DFT results

- SnGeSeO3, sheet: PW91 (remark: doubtful: it includes the strain energy of another functional's geometry) mixing energy relative to isostructural SnGeO4 and SnGeSe4 sheets 91.81 meV atom⁻¹